[DFT (r2SCAN)] Sr2CrNbO6 (#225): formation energy from the elements = -3.09 eV atom⁻¹
[DFT (r2SCAN)] (0001) Zr4GaC3 surface (#194): γ_surf = 2.06 J/m^2
[r²SCAN+rVV10] Li2Ga2SiS6 (#43): volumetric mass density = 2.70 g/cm³, energy above the convex hull of competing phases = 34 meV atom⁻¹, E_coh = 3.99 eV atom⁻¹
[DD-RSH-CAM with spin-orbit coupling] CdC2O4 (P21/c): computed excess of the smallest direct bandgap over the fundamental bandgap at the DD-RSH-CAM level = 0.07 eV
[DFT (r2SCAN)] WC-type NbN (#187): volumetric mass density = 8.17 g/cm³, energy above the convex hull of competing phases = 7 meV atom⁻¹, E_coh = 6.93 eV atom⁻¹, electronic density of states at the Fermi level N(EF) = 0.08 per eV per atom [experiment: NbN (cubic, Fm-3m): density = 8.36 g/cm³ (theoretical (X-ray) density); NbN (phase not stated): cohesive energy = 7.51 eV per atom]
[r²SCAN with independent particles and HSE06's gap, where absorption reaches 1 per μm] K4CdP2 (#166) (remark: by direct transitions alone, 0.67 eV above the indirect gap): photon energy at which the absorption coefficient reaches 1 μm⁻¹ = 2.11 eV
[r²SCAN+U] Ca3Ti5O12 (#167) (remark: the magnetic order is undecided): magnetic moment per atom = 0.00 Bohr magnetons per atom
[r²SCAN+U with independent particles and HSE06's gap, where absorption reaches 1 per μm] inverse spinel NiFe2O4 (Imma), gap: HSE06, wavelength: 589, thickness: 500 (remark: by direct transitions alone, 0.56 eV above the indirect gap): photon energy at which the absorption coefficient reaches 1 μm⁻¹ = 3.15 eV
[DFT (r2SCAN)] Zr5CSb3 (#193): shear modulus G = 67 GPa, elastic modulus (E) = 171 GPa
[a calculation of effective masses (r²SCAN on HSE06's structure, without spin-orbit coupling)] CsZr2(AsO4)3 (#167): splitting between the spin-up and spin-down conduction band minima = 0.00 eV, vertical energy gap from the conduction band edge to the next band up = 0.07 eV, minimum splitting between the top two valence bands near the VBM = 0.00 eV, mh* along the lightest direction = 6.73 m0, effective hole mass mh* along the direction of largest mass = 8.38 m0, energy separation between the VBM and the opposite-spin valence band edge = 0.00 eV
[DFT (r2SCAN)] GdBi (#225): magnetic moment per atom = 0.00 Bohr magnetons per atom
[phonons alone in r²SCAN, at 300 K] Ti3GaC (#63): electron mean free path λ at room temperature (r2SCAN, with any SOC correction) = 4.3 nm, phonon-limited electrical resistivity at room temperature (r2SCAN, including any spin-orbit correction) = 29.87 μΩ·cm
[hybrid DFT (HSE06)] Ba4ZrN4 (#2): computed smallest direct band-gap energy Eg,dir = 1.81 eV, computed electronic band gap Eg with SOC included = 1.81 eV, volumetric mass density = 5.72 g/cm³, energy above the convex hull of competing phases = 41 meV atom⁻¹
[DFT (r2SCAN)] MnNi3Ge2 (#11): shear modulus G = 37 GPa, elastic modulus (E) = 103 GPa
[Ziman's formula (on r²SCAN's electron-phonon coupling, with PBEsol's spin-orbit correction)] PtTe2 (#164): temperature coefficient of the phonon-limited resistivity at room temperature (r2SCAN, with any spin-orbit correction) = 0.349 % per K
[r²SCAN+rVV10] (0001) Y6FeSb2 surface (#189): γ_surf = 1.27 J/m^2
[r²SCAN's bands fitted to HSE06's (with spin-orbit coupling)] ordered AgGaSe1.5S0.5 (#5): band-gap energy of the bands employed, from HSE06 with spin-orbit coupling (SOC) = 1.61 eV
[Meep, on r²SCAN] Y12Pd6Al (#204): polarization extinction ratio (PER) of the wire grid at 365 nm = 18.2 dB, pass-axis transmittance of the wire grid at 365 nm = 62 %
[DFT (r2SCAN)] ilmenite-type MnTiO3, temperature: 300 (remark: without scattering by spins): largest principal value of the r2SCAN BTE lattice thermal conductivity tensor at room temperature = 8.23 W/m-K, isotropic average of the lattice thermal conductivity tensor at room temperature without isotopic disorder (phonon Boltzmann equation, r2SCAN meta-GGA) = 7.90 W/m-K, κph,a (300 K, r2SCAN BTE) = 8.23 W/m-K, BTE-calculated b-direction phonon thermal conductivity κph at room temperature in r2SCAN = 8.23 W/m-K, κph ∥ c (300 K, BTE, r2SCAN) = 7.19 W/m-K
[DFT (r2SCAN)] Pr2Pd12As7 (#147): V/N = 17.2 Å3/atom
[HSE06+D3] BiSbTe2S (R3m): formation energy from the elements = -0.25 eV atom⁻¹
[DFT (r2SCAN)] (1 0 0) BaAu3Cd2 surface (#62): γ_surf = 0.68 J/m^2
[DFT (r2SCAN)] Ni5GaS (#123): intraband plasma energy at the r2SCAN level = 2.89 eV, line resistivity at 8 nm linewidth and 300 K (square cross-section, r2SCAN) = 47.1 μΩ·cm, phonon-limited resistivity at 77 K from the Ziman formula (r2SCAN) = 4.07 μΩ·cm, Drude mean free time of electrons at room temperature from the r2SCAN functional = 18.1 fs, phonon-limited (1/ρ)(dρ/dT) at room temperature = 0.380 % per K, ratio of the largest to the smallest principal resistivity calculated with r2SCAN = 1.02
[Boltzmann equation in PBEsol] Ba6ThO8 (#225), temperature: 300, grain: 20: PBEsol-BTE average phonon linewidth normalized by frequency at room temperature = 10.85 %
[Boltzmann equation in r²SCAN] Sr2Al2O5 (#61): wave-like tunneling fraction of the lattice thermal conductivity at room temperature from the Boltzmann transport equation with r2SCAN = 18.93 %, mean ratio of phonon line width to phonon frequency at room temperature (DFT-BTE, r2SCAN) = 2.43 %
[r²SCAN+D4] (0001) α-GaGeTe surface: ionization potential = 5.17 eV
[DFT (r2SCAN)] Co2Ge3 (#15): V/N = 14.7 Å3/atom
[r²SCAN+rVV10] V3Te4 (C2/m) (remark: only rough, in a semimetal): ratio of the second-largest to the largest principal plasma energy = 0.90
[a photodiode's simulation (drift-diffusion, with HSE06's gap and carriers and r²SCAN+rVV10's spectrum)] YBiSe3 (R3m): PD bandwidth = 2.01 GHz, η × f_3dB = 2.01 GHz, photocurrent density at saturation = 310.2 A/cm², QE at 850 nm = 100 %
[DFT (r2SCAN)] (1 0 0) Ru2GeP surface (#14): γ_surf = 1.77 J/m^2
[DFT (r2SCAN)] (1 1 1) Sc2OsIr surface (#225): γ_surf = 2.35 J/m^2
[DFT (r2SCAN)] CsCl-type MgPd (Pm-3m): volumetric mass density = 6.91 g/cm³, energy above the convex hull of competing phases = -78 meV atom⁻¹, E_coh = 3.62 eV atom⁻¹, electronic density of states at the Fermi level N(EF) = 0.40 per eV per atom